Calculated properties

r2SCAN+rVV10 predicts that MnCrOF5 [P1] has a formation energy of -2.73 eV/atom. r2SCAN meta-GGA gives BaLaTa2N5 [P4/mmm, #123] a bulk modulus of 187 GPa. As measured, ZrSi2 (Cmcm) has a density of 4.9 g/cm³ (300 K). r2SCAN meta-GGA gives ZrSi2 [Cmcm, #63] a density of 4.87 g/cm³, a cohesive energy of 5.67 eV/atom and a states at Fermi level of 0.21 per eV per atom. r2SCAN+rVV10 gives Cs2KBP2 [R-3m, #166] a formation energy of -0.53 eV/atom.